r²SCAN run on MgNb2Ir2 in P4/mbm, (100) surface, 15.3 Å film finished: work function Φ = 4.17 eV
PBEsol run on NiFe in P4/nmm, tetragonal, (100) surface, 4.9 Å slab finished: work function Φ = 4.46 eV
r²SCAN run on Sc5Fe in C2/m, monoclinic, (100) surface, 20.4 Å slab finished: work function Φ = 3.10 eV
HSE06 run on Hf4VN4 in I4/m, (110) surface, 9.8 Å film finished: work function Φ = 2.77 eV
PBEsol run on ScAgTe2O8 in Cmmm, orthorhombic, (010) surface, 3.6 Å slab finished: work function Φ = 5.62 eV
r²SCAN run on CrRuIrGa in F-43m, cubic, (110) surface, 8.4 Å slab (remark: not the ground state; doubtful) finished: work function Φ = 4.64 eV
HSE06 run on CoNi2Zn in R-3m, rhombohedral, (10-10) surface, 5.1 Å slab finished: work function Φ = 4.19 eV
LDA run on Ti2Sn3S6Se4 in C2/m, sheet, 1 layer (remark: doubtful) finished: work function Φ = 6.19 eV
HSE03+SOC run on Li2HgHF6 in C2/m, monoclinic, (100) surface, 8.4 Å slab finished: work function Φ = 8.07 eV
r²SCAN run on W3B in Cmcm, orthorhombic, (010) surface, 4.6 Å slab finished: work function Φ = 4.82 eV
HSE06 run on BaRuIrAs2, (100) film, t ≈ 8 Å, outermost Ru atoms replaced with Cu finished: work function Φ = 3.55 eV
PBEsol run on Mg4NiCu2 in R-3m, rhombohedral, (0001) surface, 14.0 Å slab finished: work function Φ = 3.42 eV
r²SCAN run on HfPd2Cu in Pmmn, (100) surface, 9.1 Å film finished: work function Φ = 4.45 eV
HSE06 run on PtAuAg2 in C2/m, monoclinic, (010) surface, 5.6 Å slab finished: work function Φ = 4.51 eV
LDA run on Y3AsS2 in P-3m1, trigonal, (10-10) surface, 6.8 Å slab finished: work function Φ = 3.65 eV
r2SCAN+rVV10 run on Ir3Pt in R-3m, rhombohedral, (11-20) surface, 6.8 Å slab finished: work function Φ = 5.02 eV
PBEsol run on Cu2HgSiSe2Te2 in Fmm2, (110) surface, 5.9 Å film finished: work function Φ = 5.26 eV
HSE12s run on WTi3C4 in I4/mmm, tetragonal, (100) surface, 8.6 Å slab finished: work function Φ = 3.90 eV
PBEsol run on MoNi2Si3 in R3m, rhombohedral, (11-20) surface, 7.5 Å slab finished: work function Φ = 4.75 eV
optB88-vdW run on Ba3LaAg4 in P4/mmm, tetragonal, (110) surface, 5.6 Å slab finished: work function Φ = 1.47 eV
r2SCAN+rVV10 run on NbMn2S6, sheet finished: work function Φ = 5.54 eV
r²SCAN run on MgMnZn6 in Amm2, (010) surface, 4.1 Å film (remark: doubtful) finished: work function Φ = 4.21 eV
r²SCAN run on RbKPtTe2 in Imm2, orthorhombic, (100) surface, 8.0 Å slab finished: work function Φ = 3.46 eV
BEEF-vdW run on Ti5Sn, (100) film, t ≈ 8 Å, outermost Ti atoms replaced with Hf finished: work function Φ = 4.37 eV
r²SCAN run on ZrFeRhGa in F-43m, (110) surface, 8.6 Å film finished: work function Φ = 4.24 eV
HSE06 run on In2Te in C2/m, (001) surface, 12.4 Å film (remark: doubtful) finished: work function Φ = 4.31 eV
TASK run on Rb2NaMnH6 in P-3m1, trigonal, (11-20) surface, 5.9 Å slab (remark: doubtful) finished: work function Φ = 1.10 eV
PBEsol run on Sr5Ca2 in C2/c, monoclinic, (001) surface, 15.9 Å slab finished: work function Φ = 2.58 eV
r²SCAN run on MgScZr2, (110) film, thickness t ≈ 9 Å finished: work function Φ = 3.61 eV
HSE06 run on SrNi4Ga2 in I4/mcm, tetragonal, (101) surface, 13.1 Å slab finished: work function Φ = 3.30 eV
r2SCAN+rVV10+SOC run on RhPt4 in R-3m, rhombohedral, (10-11) surface, 9.5 Å slab finished: work function Φ = 5.56 eV
LDA run on SrCaSi4 in P-3m1, trigonal, (11-20) surface, 7.8 Å slab finished: work function Φ = 3.69 eV